- Mn1 Ta6 W5 (space group Immm): DFT (r2SCAN) B/G ratio 2.28
- Pd4 Sn3 Sr2 Y1 (space group P-4m2): DFT (r2SCAN) B/G ratio 4.68
- Cr3 V5 (space group P4/mmm): DFT (r2SCAN) B/G ratio 2.67
- Ir3 Ni1 Si4 Sr2 (space group P-4m2): DFT (r2SCAN) (remark: metallic, and in good metals electrons carry most of the heat) B/G ratio 3.15, longitudinal wave velocity 4.65 km/s, transverse acoustic velocity 2.20 km/s, average acoustic velocity 2.47 km/s, θ_Debye 284 K, κ_min 0.75 W/m-K
- La1 Pd1 Rh1 Sb2 (space group P4/nmm): DFT (r2SCAN) B/G ratio 4.29, transverse acoustic velocity 1.72 km/s, average acoustic velocity 1.95 km/s, θ_Debye 206 K
- Ni1 Pd7 (space group Fm-3m): DFT (r2SCAN) (remark: metallic, and in good metals electrons carry most of the heat) B/G ratio 2.92, longitudinal wave velocity 4.81 km/s, transverse acoustic velocity 2.33 km/s, average acoustic velocity 2.62 km/s, θ_Debye 319 K, κ_min 0.88 W/m-K
- VFeSb (space group P-3m1): DFT (r2SCAN) (remark: metallic, and in good metals electrons carry most of the heat) B/G ratio 2.12, longitudinal wave velocity 4.57 km/s, transverse acoustic velocity 2.46 km/s, average acoustic velocity 2.75 km/s, θ_Debye 323 K, κ_min 0.83 W/m-K
- Sn2Ge4Te7 (space group R-3m): r2SCAN+rVV10 B/G ratio 2.47
- Co1 Fe1 Mg1 O4 (space group P4122): r2SCAN+U B/G ratio 2.29, longitudinal wave velocity 7.94 km/s, transverse acoustic velocity 4.17 km/s, average acoustic velocity 4.67 km/s, θ_Debye 647 K, κ_min 2.0 W/m-K
- Cr1 Mn1 Mo1 Ti1 (space group F-43m): DFT (r2SCAN) B/G ratio 3.02
- Cr1 Mn1 V2 (space group Fm-3m): DFT (r2SCAN) B/G ratio 1.99, transverse acoustic velocity 2.96 km/s, average acoustic velocity 3.30 km/s, θ_Debye 422 K
- In4 Pd3 Rh1 (space group P4/mmm): DFT (r2SCAN) B/G ratio 4.17, transverse acoustic velocity 1.78 km/s, average acoustic velocity 2.02 km/s, θ_Debye 233 K
- kappa-phase Hf9Mo4S: DFT (r2SCAN) B/G ratio 3.71
- Au1 C3 Nb4 (space group P63/mmc): DFT (r2SCAN) B/G ratio 2.35
- P1 Si3 V12 (space group Pmmm): DFT (r2SCAN) (remark: metallic, and in good metals electrons carry most of the heat) B/G ratio 2.20, longitudinal wave velocity 7.51 km/s, transverse acoustic velocity 3.99 km/s, average acoustic velocity 4.46 km/s, θ_Debye 570 K, κ_min 1.6 W/m-K
- W5Sb4 (space group I4/m): DFT (r2SCAN) B/G ratio 1.85
- Ti3NbIn2 (space group P-3m1): DFT (r2SCAN) (remark: metallic, and in good metals electrons carry most of the heat) B/G ratio 2.35, longitudinal wave velocity 5.16 km/s, transverse acoustic velocity 2.69 km/s, average acoustic velocity 3.01 km/s, θ_Debye 340 K, κ_min 0.84 W/m-K
- Y4Rh3Au (space group P4/mmm): DFT (r2SCAN) B/G ratio 4.21
- Ge1 La1 Ni2 Sb1 (space group P4/nmm): DFT (r2SCAN) B/G ratio 3.16, transverse acoustic velocity 2.11 km/s, average acoustic velocity 2.37 km/s, θ_Debye 266 K